Calculated properties

crystal	space group	case	theory	remark	generalized coordinate change ΔQ, charge states +1/0 [amu^½ Å]	peak atomic displacement for the +1/0 charge-state pair [Å]
C	Fd-3m	O on C's site, net spin 1 μB at charge +1 and 0 μB at charge 0	HISS	the spin is unsure; may be a broken-symmetry spin state	1.64	0.30
alpha-quartz silica	-	C atom occupying a Si lattice site neighboring the H interstitial, total magnetic moment 0 μB for q = +1 and 1 μB for q = 0, metastable configuration at q = 0	HISS	one charge is never the lowest (negative U)	3.12	0.72